crystal, symmetry, theory, remark, result
TaRuPt₄Si, P4/mmm, r2SCAN meta-GGA, the magnetic order is undecided, largest atomic moment 0.43 μB; magnetisation 0.07 T; size of the spin polarisation at Fermi level 61 %; lead of parallel spins over the best other order 2 meV per magnetic atom
BaNbO₂N, Ima2, HSE06 hybrid DFT, -, net moment 0.00 μB per atom
BaSrNH, P3m1, G0W0 with spin-orbit coupling, -, calculated band gap 2.81 eV
Sc4AgC2I, P2/m, r2SCAN+rVV10, -, net moment 0.11 μB per atom
Li4BaP2, R-3m, Boltzmann equation in r2SCAN, -, mean lattice thermal conductivity at 300 K by the Boltzmann equation in r2SCAN 3.13 W/(m K)
Na₂Li₂SrP₂, R3̄m, G₀W₀@r2SCAN (with r2SCAN's spin-orbit coupling added), -, calculated least direct gap by G0W0 with spin-orbit coupling 2.39 eV; calculated excess of the least direct gap over the band gap by G0W0 with spin-orbit coupling 0.14 eV
TlSbSe₂, P2₁/m, r2SCAN+rVV10, -, energy of formation -0.38 eV per atom
La4AsP3, Pm-3m, DFT (PBEsol), -, volume 27.2 Å³ per atom
LiNbO3-type MgSnO₃, -, "a calculation of effective masses (r2SCAN on HSE06's structure, without spin-orbit coupling)", -, "hole mass in the lightest direction 2.87 mₑ; hole mass in the heaviest direction 3.01 mₑ; holes' distance to the next band at their edge 0.20 eV; least vertical distance from the electrons' band to the next, near its edge, in r2SCAN 3.91 eV; holes' least distance to the next band, among the states near their edge 0.00 eV"
RbScTe₂, R3̄m, HSE06 hybrid DFT, -, calculated band gap 1.65 eV
cubic perovskite SrCrO3, Pm-3m, r2SCAN+U, -, density 5.60 g/cm³; states at Fermi level 0.57 per eV per atom
Na₃BF₆, Fm3̄m, HSE06 hybrid DFT, -, calculated least direct gap 8.81 eV